Computed values

crystal  symmetry  method  density of states within about 0.4 eV of the Fermi level [states/eV per atom]
AlB2-type VB2  P6/mmm  WC  0.401